With HSE06 on r²SCAN geometries, we obtain for a Ga atom (neighbours O at 1.86, 1.89 and 1.92 Å; nearest metal Ga at 2.82 Å; 3.09 Å from the defect) with the most spin in its sphere at an O vacancy holding one H (charge 0; as H on metal; the missing O was bonded to 3 Ga; nearest metals Ga at 1.8 Å, Ga at 2.3 Å, Ga at 2.8 Å, Ga at 3.1 Å and Ga at 3.6 Å) in non-crystalline Ga2O3 (remark: not checked against measurements; a learned potential made the glass; this method's Ga and In couplings were 30 to 70% too small in two measured radicals; the isotropic part lacks core polarization; this form is never the stable one in HSE06) an isotropic ⁶⁹Ga hyperfine interaction A_iso of 3853 MHz, a smallest-magnitude principal component of the ⁶⁹Ga HFC tensor of 3779 MHz, a gallium-69 principal hyperfine parameter A of intermediate magnitude of 3781 MHz and a ⁶⁹Ga hyperfine coupling A_zz (largest-magnitude principal value) of 4001 MHz.

Calculations on a Ga atom (neighbours O at 1.83, 1.84, 1.89 and 1.92 Å; nearest metal In at 3.09 Å; 4.25 Å from the defect) at an O vacancy with one H 4.1 Å away (charge 0; as H on metal; the missing O was bonded to 1 In and 2 Ga; the metals nearest to the vacant site are In at 1.7 Å, Ga at 2.3 Å, Zn at 2.3 Å, Zn at 3.8 Å and Ga at 3.8 Å) in amorphous InGaZnO4 with a low mass density of 4.75 g cm⁻³ with LAK on r²SCAN geometries (remark: not checked against measurements; a learned potential made the glass; the isotropic part lacks core polarization; this form is never the stable one in HSE06) yield an isotropic ⁶⁹Ga hyperfine interaction A_iso of 45.1 MHz, a smallest-magnitude principal component of the ⁶⁹Ga HFC tensor of 42.1 MHz, a gallium-69 principal hyperfine parameter A of intermediate magnitude of 42.4 MHz and a ⁶⁹Ga hyperfine coupling A_zz (largest-magnitude principal value) of 50.8 MHz.

With DFT (r2SCAN), we obtain for a Ga atom (neighbours O at 1.83, 1.85 and 1.87 Å; H at 1.61 Å; nearest metal Ga at 3.09 Å; 1.61 Å from the defect) at an O vacancy holding one H (charge 0; as H on metal; the missing O was bonded to 3 Ga; nearest metals Ga at 2.0 Å, Ga at 2.0 Å, Ga at 2.1 Å, Ga at 3.2 Å and Ga at 3.4 Å) in non-crystalline Ga-Zn oxide of metal composition Ga:Zn = 5:1 (remark: not checked against measurements; a learned potential made the glass; it may ionize in a larger cell; this method's Ga and In couplings were 30 to 70% too small in two measured radicals; the isotropic part lacks core polarization; this form is never the stable one in HSE06) an isotropic ⁶⁹Ga hyperfine interaction A_iso of 238 MHz, a smallest-magnitude principal component of the ⁶⁹Ga HFC tensor of 229 MHz, a gallium-69 principal hyperfine parameter A of intermediate magnitude of 229 MHz and a ⁶⁹Ga hyperfine coupling A_zz (largest-magnitude principal value) of 256 MHz.

Calculations on a Ga atom (neighbours O at 1.85, 1.86 and 1.88 Å; H at 1.59 Å; nearest metal Ga at 3.04 Å; 1.59 Å from the defect) at an O vacancy with one H 2.7 Å away (charge 0; as H on metal; the missing O was bonded to 2 In and 2 Ga; the metals nearest to the vacant site are In at 1.9 Å, Ga at 2.1 Å, In at 2.2 Å, Ga at 2.5 Å and Ga at 3.6 Å) in amorphous In-Ga oxide (In:Ga = 2:1) with HSE06 on r²SCAN geometries (remark: not checked against measurements; a learned potential made the glass; this method's Ga and In couplings were 30 to 70% too small in two measured radicals; the isotropic part lacks core polarization; this form is never the stable one in HSE06) yield an isotropic ⁶⁹Ga hyperfine interaction A_iso of 65.5 MHz, a smallest-magnitude principal component of the ⁶⁹Ga HFC tensor of 56.2 MHz, a gallium-69 principal hyperfine parameter A of intermediate magnitude of 56.5 MHz and a ⁶⁹Ga hyperfine coupling A_zz (largest-magnitude principal value) of 83.7 MHz.

Calculations on a Ga atom (neighbours O at 1.89, 1.92, 1.97, 1.99 and 2.25 Å; nearest metal Ga at 2.76 Å; 1.4 Å from the defect) at an O vacancy with one H 3.3 Å away (charge 0; as H on metal; the missing O was bonded to 3 Ga; the metals nearest to the vacant site are Ga at 1.4 Å, Ga at 1.8 Å, Ga at 2.2 Å, Ga at 3.2 Å and Ga at 3.6 Å) in non-crystalline In-Ga oxide of metal composition In:Ga = 1:5 with DFT (r2SCAN) (remark: not checked against measurements; a learned potential made the glass; this method's Ga and In couplings were 30 to 70% too small in two measured radicals; the isotropic part lacks core polarization; this form is never the stable one in HSE06) yield an isotropic ⁶⁹Ga hyperfine interaction A_iso of 415 MHz, a smallest-magnitude principal component of the ⁶⁹Ga HFC tensor of 383 MHz, a gallium-69 principal hyperfine parameter A of intermediate magnitude of 387 MHz and a ⁶⁹Ga hyperfine coupling A_zz (largest-magnitude principal value) of 475 MHz.

With LAK on r²SCAN geometries, we obtain for a Ga atom (neighbours O at 1.85, 1.86, 1.89 and 1.91 Å; nearest metal Ga at 3.07 Å; 6.69 Å from the defect) at an O vacancy holding one H (charge 0; as H on metal; the missing O was bonded to 1 In and 2 Ga; nearest metals Ga at 1.7 Å, Ga at 1.9 Å, Ga at 3.0 Å, Ga at 3.2 Å and In at 3.3 Å) in non-crystalline In-Ga oxide of metal composition In:Ga = 1:2 (remark: not checked against measurements; a learned potential made the glass; it may ionize in a larger cell; the isotropic part lacks core polarization; this form is never the stable one in HSE06) an isotropic ⁶⁹Ga hyperfine interaction A_iso of 154 MHz, a smallest-magnitude principal component of the ⁶⁹Ga HFC tensor of 150 MHz, a gallium-69 principal hyperfine parameter A of intermediate magnitude of 151 MHz and a ⁶⁹Ga hyperfine coupling A_zz (largest-magnitude principal value) of 162 MHz.

With DFT (r2SCAN), we obtain for a Ga atom (neighbours O at 1.85, 1.94, 1.95, 1.96 and 1.98 Å; nearest metal Ga at 3.09 Å; 4.43 Å from the defect) at an O vacancy (charge +1; the missing O was bonded to 2 Ga and 1 Zn; nearest metals Ga at 1.7 Å, Zn at 2.3 Å, Ga at 3.1 Å, Ga at 3.3 Å and Ga at 3.4 Å) in non-crystalline Ga-Zn oxide of metal composition Ga:Zn = 2:1 (remark: not checked against measurements; a learned potential made the glass; it may ionize in a larger cell; this method's Ga and In couplings were 30 to 70% too small in two measured radicals; the isotropic part lacks core polarization; this form is never the stable one in HSE06) an isotropic ⁶⁹Ga hyperfine interaction A_iso of 51.5 MHz, a smallest-magnitude principal component of the ⁶⁹Ga HFC tensor of 50.9 MHz, a gallium-69 principal hyperfine parameter A of intermediate magnitude of 51.3 MHz and a ⁶⁹Ga hyperfine coupling A_zz (largest-magnitude principal value) of 52.3 MHz.

With DFT (r2SCAN), we obtain for a Ga atom (neighbours O at 1.79, 1.83 and 1.84 Å; nearest metal Ga at 2.75 Å; 2.03 Å from the defect) at an O vacancy holding one H (charge 0; as H on metal; the missing O was bonded to 1 In and 2 Ga; nearest metals Ga at 2.0 Å, Ga at 2.3 Å, In at 2.4 Å, In at 2.7 Å and In at 3.5 Å) in amorphous In-Ga oxide (In:Ga = 1:1) (remark: not checked against measurements; a learned potential made the glass; this method's Ga and In couplings were 30 to 70% too small in two measured radicals; the isotropic part lacks core polarization; this form is never the stable one in HSE06) an isotropic ⁶⁹Ga hyperfine interaction A_iso of 663 MHz, a smallest-magnitude principal component of the ⁶⁹Ga HFC tensor of 608 MHz, a gallium-69 principal hyperfine parameter A of intermediate magnitude of 616 MHz and a ⁶⁹Ga hyperfine coupling A_zz (largest-magnitude principal value) of 764 MHz.